Computed values

At the r2SCAN+rVV10 level, Sn_Hf (site 2 of 2) in Hf3Ti2N5 in I4/mmm, tetragonal (1 out of 15) shows an electronic DOS in a window of about ±0.4 eV centered on the Fermi energy of 0.371 states/eV per atom. According to r2SCAN, Sc2Pd3PtZn3 in Cm, monoclinic has an electronic DOS in a window of about ±0.4 eV centered on the Fermi energy of 0.330 states/eV per atom and an alloy formation enthalpy from the C2/m parent compounds Sc2Pt4Zn3 and Sc2Pd4Zn3 of -10.28 meV/atom.